First-principles data

GaAlNSb (space group Cc); GGA-PBEsol; Debye temperature from elastic constants 379.9 K
LaGaAl2O6 (space group P-1); GGA-PBEsol; Debye temperature from elastic constants 525.8 K
Pd8Au2Te (space group C2/m); GGA-PBEsol; Debye temperature from elastic constants 230.5 K
RuNi2Cu (space group P-6m2); GGA-PBEsol; Debye temperature from elastic constants 445.9 K
TaAlN2 (space group P3m1); GGA-PBEsol; Debye temperature from elastic constants 437.0 K
Sr5Ga2 (space group C2/c); GGA-PBEsol; Debye temperature from elastic constants 155.7 K
Na5BrI4 (space group I4/mmm); GGA-PBEsol; Debye temperature from elastic constants 168.7 K
K2Mg2CuAgSe4 (space group P-1); PET-OMat-S (machine-learned potential); Debye temperature from elastic constants 150.8 K
Ta4NbPt (space group Amm2); MACE-MPA-0 (machine-learned potential); Debye temperature from elastic constants 262.4 K
ScAu3 (space group Pmmn); WC; Debye temperature from elastic constants 234.2 K
ordered KO3I0.5Cl0.5 (space group Pm); GGA-PBEsol; Debye temperature from elastic constants 229.5 K
MgAuZn2 (space group I4/mmm); GGA-PBEsol; Debye temperature from elastic constants 259.1 K
Ga3PAs2 (space group C2/m); r²SCAN; Debye temperature from elastic constants 298.5 K
Zr4GaCo (space group I422); r²SCAN; Debye temperature from elastic constants 260.5 K
Cd2MnNbO6 (space group C2); MACE-MPA-0 (machine-learned potential) (remark: not the ground state); Debye temperature from elastic constants 412.7 K
BeZnSi2As4 (space group I-4); GGA-PBEsol; Debye temperature from elastic constants 409.0 K
K3ScH4F2 (space group P-1); PET-MAD-S 1.6 (machine-learned potential); Debye temperature from elastic constants 314.3 K
LaY2BiTe2 (space group C2/m); PET-OMAD-S (machine-learned potential); Debye temperature from elastic constants 187.5 K
Pt2Fe2NiSi2 (space group Cm); SevenNet-0 (machine-learned potential); Debye temperature from elastic constants 280.3 K
Hf2CoSi2 (space group C2/m); GGA-PBEsol; Debye temperature from elastic constants 421.0 K
In2AlNP2 (space group Imm2); MACE-MPA-0 (machine-learned potential); Debye temperature from elastic constants 315.2 K
Ta2WMn (space group Pmma); GGA-PBEsol; Debye temperature from elastic constants 349.4 K
BaSr2CrF8 (space group P-1); GGA-PBEsol; Debye temperature from elastic constants 297.8 K
Na2LiNb3Rh3In3 (space group Imm2); HSE; Debye temperature from elastic constants 357.9 K
Cr2MoAu12 (space group I4/m); PET-OMat-S (machine-learned potential); Debye temperature from elastic constants 188.8 K
LaInZnSe3 (space group P21/m); HSE; Debye temperature from elastic constants 174.8 K
In6AlGaPtO8 (space group F-43m); r²SCAN; Debye temperature from elastic constants 391.8 K
Ba2In2Bi2P (space group C2/m); GGA-PBEsol; Debye temperature from elastic constants 161.2 K
Pd3Se4 (space group C2/m); r²SCAN; Debye temperature from elastic constants 219.6 K
Sr2ZnAl3 (space group Cm); GGA-PBEsol; Debye temperature from elastic constants 342.0 K
ScGeTaO6 (space group P42nm); GGA-PBEsol; Debye temperature from elastic constants 600.2 K
VCrFeSi (space group F-43m); GGA-PBEsol; Debye temperature from elastic constants 629.5 K